| Formula | Case | Functional | Minimum adsorbate–surface Ni–Al distance [Å] | d_max(Ni-C) within the adsorbate [Å] | Maximum C–C bond distance in the adsorbate [Å] |
|---|---|---|---|---|---|
| Ni(CH2CHCH2)Cp adsorbed on Al/Ni-terminated NiAl(110) precovered with 12.8 Al per nm² | 0.94 nm² cell | rev-vdW-DF2 | 2.66 | 2.21 | 1.44 |